Relaxed structures from a DFT study of these cases:
- the reaction Ga(NMe2)2* + F* + HNMe2(g) → Ga(NMe2)3* + HF(g) at a top Ga atom (originally bonded to 3 N and 3 F) on GaN(0001), with three F for every four top Ga atoms
- the reaction Ga(NMe2)2* + F* + Ga(NMe2)3(g) → Ga(NMe2)3* + GaF(NMe2)2(g) at a top Ga atom (originally bonded to 3 N and 3 F) on GaN(0001), with three F for every four top Ga atoms
- a top Ga atom (originally bonded to 3 N and 3 F) carrying 2 NMe2 (the surface has 2 F fewer) on GaN(0001), with three F for every four top Ga atoms
- a top Ga atom (originally bonded to 3 N and 3 F) carrying 3 NMe2 (the surface has 3 F fewer) on GaN(0001), with three F for every four top Ga atoms

They can include metastable forms and reference structures, such as a clean host or a free molecule. Learned potentials proposed many of the starting structures, and made any amorphous part.

A slab (C6F9Ga64H30N67), relaxed in r2SCAN+rVV10 with the first 76 atoms held:
176
Lattice="12.7081 0 0 -6.3541 11.0056 0 0 0 30" pbc="T T F"
H 1.577 0.924 6
H 4.777 0.924 6
H 7.931 0.924 6
H 11.131 0.924 6
H 0 3.655 6
H 6.354 3.655 6
H -1.6 6.427 6
H 1.6 6.427 6
H 4.754 6.427 6
H 7.954 6.427 6
H -3.177 9.158 6
H 3.177 9.158 6
N 1.592 0.915 7.02
N 4.763 0.915 7.02
N 7.946 0.915 7.02
N 11.117 0.915 7.02
N 0 3.672 7.02
N 3.177 3.668 6.953
N 6.354 3.672 7.02
N 9.531 3.668 6.953
N -1.585 6.418 7.02
N 1.586 6.418 7.02
N 4.769 6.418 7.02
N 7.94 6.418 7.02
N -3.177 9.175 7.02
N 0 9.171 6.953
N 3.177 9.175 7.02
N 6.354 9.171 6.953
Ga 0 1.834 7.64
Ga 6.354 1.834 7.64
Ga 3.177 1.913 7.603
Ga 9.531 1.913 7.603
Ga -1.657 4.546 7.603
Ga 1.657 4.546 7.603
Ga 4.697 4.546 7.603
Ga 8.011 4.546 7.603
Ga -3.177 7.337 7.64
Ga 3.177 7.337 7.64
Ga 0 7.416 7.603
Ga 6.354 7.416 7.603
Ga -4.834 10.049 7.603
Ga -1.52 10.049 7.603
Ga 1.52 10.049 7.603
Ga 4.834 10.049 7.603
N 0 1.834 9.559
N 3.177 1.834 9.559
N 6.354 1.834 9.559
N 9.531 1.834 9.559
N -1.589 4.586 9.559
N 1.589 4.586 9.559
N 4.766 4.586 9.559
N 7.943 4.586 9.559
N -3.177 7.337 9.559
N 0 7.337 9.559
N 3.177 7.337 9.559
N 6.354 7.337 9.559
N -4.766 10.088 9.559
N -1.589 10.088 9.559
N 1.589 10.088 9.559
N 4.766 10.088 9.559
Ga 1.589 0.917 10.197
Ga 4.766 0.917 10.197
Ga 7.943 0.917 10.197
Ga 11.12 0.917 10.197
Ga 0 3.668 10.197
Ga 3.177 3.668 10.197
Ga 6.354 3.668 10.197
Ga 9.531 3.668 10.197
Ga -1.589 6.42 10.197
Ga 1.588 6.42 10.197
Ga 4.765 6.42 10.197
Ga 7.943 6.42 10.197
Ga -3.177 9.171 10.197
Ga 0 9.171 10.197
Ga 3.177 9.171 10.197
Ga 6.354 9.171 10.197
N 7.937 0.917 12.138
N 11.137 0.92 12.14
N 3.16 3.647 12.13
N -0.018 3.652 12.149
N 6.348 3.659 12.096
N 9.525 3.66 12.113
N -1.584 6.41 12.132
N 4.775 6.421 12.146
N 7.945 6.437 12.102
N -3.168 9.213 12.139
N -0.004 9.154 12.146
N 3.194 9.158 12.147
N 1.572 0.915 12.182
N 4.762 0.935 12.161
N 1.591 6.441 12.166
N 6.371 9.168 12.152
Ga 9.547 1.823 12.735
Ga 1.579 4.584 12.738
Ga 4.76 4.565 12.726
Ga 7.93 4.593 12.675
Ga -3.173 7.364 12.689
Ga 3.157 1.826 12.83
Ga 6.354 1.855 12.78
Ga -1.616 4.573 12.761
Ga -0.018 7.339 12.806
Ga 6.365 7.344 12.773
Ga -4.773 10.087 12.848
Ga -1.556 10.106 12.814
Ga 1.609 10.055 12.83
Ga -0.01 1.825 12.859
Ga 3.209 7.36 12.889
Ga 4.764 10.081 12.864
N 4.788 4.462 14.628
N 7.922 4.625 14.557
N -3.175 7.378 14.58
N 9.537 1.842 14.697
N -1.692 4.554 14.715
N 1.552 4.56 14.674
N 1.5 10.126 14.701
N 4.931 10.172 14.72
N 3.143 1.831 14.817
N 6.372 1.921 14.755
N 3.252 7.152 14.815
N -0.059 7.287 14.849
N 6.408 7.294 14.768
N -1.554 10.131 14.768
N -0.005 1.891 14.874
N -4.722 10.063 14.857
Ga 7.937 0.892 15.083
Ga 4.844 6.263 15.237
Ga 1.615 6.402 15.152
Ga 8.04 6.379 15.234
Ga 3.171 3.702 15.307
Ga 9.384 3.666 15.286
Ga -0.048 3.758 15.318
Ga -1.731 6.376 15.323
Ga -3.092 9.152 15.301
Ga 11.08 0.886 15.354
Ga 4.802 0.961 15.362
Ga 6.43 3.757 15.379
Ga 6.316 9.134 15.359
Ga 0.061 9.194 15.432
Ga 1.571 0.902 15.482
F -3.293 5.791 16.605
F 8.163 3.167 16.694
F 6.17 5.25 16.658
H 4.034 8.695 16.874
F 3.219 4.319 16.995
F -0.133 4.565 16.956
F -2.638 8.543 16.95
H 3.021 10.329 16.98
F 4.964 1.29 17.114
F 0.272 9.149 17.194
N 10.852 0.831 17.355
N 6.095 8.985 17.356
N 1.389 0.781 17.495
H 8.748 0.886 17.566
H 0.861 2.869 17.644
H 4.856 7.28 17.567
C 4.761 8.372 17.616
C 9.561 0.153 17.66
H -3.772 10.015 17.712
H -1.04 2.766 17.797
H -4.592 8.38 17.784
H 9.904 2.655 17.891
H 6.9 7.101 17.885
Ga 6.073 10.848 17.976
H 3.401 0.505 18.129
C 1.464 2.121 18.149
C 10.84 2.129 18.09
H 2.499 2.464 18.136
C 7.097 8.157 18.087
C -3.903 10.982 18.177
H 4.41 8.597 18.628
H 3.178 10.802 18.693
H 1.133 2.049 19.189
H 10.9 1.951 19.167
H 7.008 8.313 19.165
H -4.175 10.835 19.227
F 5.977 10.803 19.74

A slab (C6F9Ga64H30N67), relaxed in r2SCAN+rVV10 with the first 76 atoms held:
176
Lattice="12.7081 0 0 -6.3541 11.0056 0 0 0 30" pbc="T T F"
H 1.577 0.924 6
H 4.777 0.924 6
H 7.931 0.924 6
H 11.131 0.924 6
H 0 3.655 6
H 6.354 3.655 6
H -1.6 6.427 6
H 1.6 6.427 6
H 4.754 6.427 6
H 7.954 6.427 6
H -3.177 9.158 6
H 3.177 9.158 6
N 1.592 0.915 7.02
N 4.763 0.915 7.02
N 7.946 0.915 7.02
N 11.117 0.915 7.02
N 0 3.672 7.02
N 3.177 3.668 6.953
N 6.354 3.672 7.02
N 9.531 3.668 6.953
N -1.585 6.418 7.02
N 1.586 6.418 7.02
N 4.769 6.418 7.02
N 7.94 6.418 7.02
N -3.177 9.175 7.02
N 0 9.171 6.953
N 3.177 9.175 7.02
N 6.354 9.171 6.953
Ga 0 1.834 7.64
Ga 6.354 1.834 7.64
Ga 3.177 1.913 7.603
Ga 9.531 1.913 7.603
Ga -1.657 4.546 7.603
Ga 1.657 4.546 7.603
Ga 4.697 4.546 7.603
Ga 8.011 4.546 7.603
Ga -3.177 7.337 7.64
Ga 3.177 7.337 7.64
Ga 0 7.416 7.603
Ga 6.354 7.416 7.603
Ga -4.834 10.049 7.603
Ga -1.52 10.049 7.603
Ga 1.52 10.049 7.603
Ga 4.834 10.049 7.603
N 0 1.834 9.559
N 3.177 1.834 9.559
N 6.354 1.834 9.559
N 9.531 1.834 9.559
N -1.589 4.586 9.559
N 1.589 4.586 9.559
N 4.766 4.586 9.559
N 7.943 4.586 9.559
N -3.177 7.337 9.559
N 0 7.337 9.559
N 3.177 7.337 9.559
N 6.354 7.337 9.559
N -4.766 10.088 9.559
N -1.589 10.088 9.559
N 1.589 10.088 9.559
N 4.766 10.088 9.559
Ga 1.589 0.917 10.197
Ga 4.766 0.917 10.197
Ga 7.943 0.917 10.197
Ga 11.12 0.917 10.197
Ga 0 3.668 10.197
Ga 3.177 3.668 10.197
Ga 6.354 3.668 10.197
Ga 9.531 3.668 10.197
Ga -1.589 6.42 10.197
Ga 1.588 6.42 10.197
Ga 4.765 6.42 10.197
Ga 7.943 6.42 10.197
Ga -3.177 9.171 10.197
Ga 0 9.171 10.197
Ga 3.177 9.171 10.197
Ga 6.354 9.171 10.197
N 7.947 0.918 12.137
N 11.127 0.937 12.148
N 0.018 3.646 12.13
N 6.351 3.658 12.103
N 9.531 3.663 12.096
N -1.605 6.42 12.132
N 7.933 6.44 12.106
N -0.004 9.152 12.147
N 3.189 9.17 12.142
N 6.364 9.198 12.139
N 1.581 0.916 12.184
N 4.75 0.91 12.152
N 3.201 3.651 12.15
N 1.577 6.434 12.156
N 4.76 6.417 12.153
N -3.179 9.175 12.165
Ga 6.346 1.832 12.748
Ga -1.59 4.568 12.701
Ga 1.609 4.58 12.732
Ga 7.943 4.593 12.669
Ga 6.351 7.374 12.734
Ga 3.167 1.823 12.837
Ga 9.54 1.847 12.754
Ga 4.793 4.57 12.776
Ga -3.196 7.332 12.775
Ga -0.033 7.334 12.802
Ga -1.57 10.079 12.821
Ga 1.603 10.062 12.841
Ga -0.004 1.825 12.854
Ga 3.176 7.372 12.854
Ga -4.769 10.088 12.856
Ga 4.757 10.097 12.867
N 7.952 4.617 14.54
N -1.613 4.518 14.596
N 6.332 1.88 14.684
N 9.51 1.901 14.74
N 1.622 4.548 14.667
N -3.231 7.283 14.721
N 6.348 7.379 14.686
N 1.491 10.14 14.715
N 4.914 10.208 14.723
N 3.164 1.837 14.829
N 4.873 4.527 14.757
N 3.179 7.194 14.777
N -0.083 7.271 14.828
N -1.578 10.074 14.776
N 0.005 1.893 14.869
N -4.716 10.074 14.865
Ga 7.917 0.913 15.09
Ga 1.576 6.388 15.146
Ga 4.791 6.389 15.137
Ga 11.061 0.925 15.344
Ga 3.226 3.702 15.346
Ga -0.002 3.764 15.265
Ga 9.451 3.759 15.301
Ga -1.703 6.276 15.344
Ga 7.87 6.355 15.288
Ga 4.801 0.913 15.351
Ga 6.511 3.675 15.356
Ga -3.118 9.106 15.351
Ga 0.06 9.173 15.426
Ga 6.31 9.186 15.367
Ga 1.579 0.916 15.49
F -2.949 5.299 16.635
F 7.81 3.091 16.67
F 6.781 5.676 16.696
F -0.103 4.771 16.821
H 4.023 8.685 16.818
H 3.045 10.336 16.998
F 5.039 1.176 17.101
F 3.258 4.241 17.057
F -2.794 8.611 17.057
F 0.255 9.042 17.186
N 10.8 0.913 17.338
N 6.051 9.068 17.373
N 1.341 0.86 17.502
H 8.691 0.87 17.543
H 4.906 7.301 17.519
H -1.246 2.938 17.64
H 0.635 2.894 17.575
C 4.744 8.388 17.578
C 9.542 0.183 17.658
H 9.719 2.674 17.812
H -3.657 10.221 17.79
C 10.706 2.244 17.999
H -4.648 8.642 18.001
Ga 6.017 10.935 17.971
C 1.288 2.219 18.117
H 2.285 2.657 18.12
H 6.947 7.28 18.08
C 2.439 0.163 18.245
H 3.33 0.787 18.238
C 7.043 8.353 18.238
H 4.346 8.578 18.579
H 3.172 10.861 18.701
H 0.933 2.149 19.149
H 10.82 2.145 19.082
H 6.838 8.571 19.29
H -4.225 10.998 19.279
F 5.899 10.934 19.734
